First-principles data

Li at the Ga position in wurtzite GaN (space group P63mc) (charge +1, spin 3/2, about Cs symmetry, nucleus: Ga with 4 N at 1.93 to 1.95 Å, 1.95 Å from the atom with the most spin, mean of 2 alike) was studied in DD-PBE0 on HSE06 geometries (remark: a lower, rearranged state exists; the ground state is unsure; the isotropic part lacks core polarization), where its isotropic ⁶⁹Ga hyperfine coupling a equals -37.8 MHz and its axial ⁶⁹Ga hyperfine coupling b (A∥ = a + 2b) equals 1.20 MHz.